Simulation summary

compound; functional; remark; conduction offset (film less substrate) [eV]
F-43m GaP(110) on I-42d CuInS2(110); r2SCAN+rVV10 with HSE06 band edges; this method missed its lab check; 1.07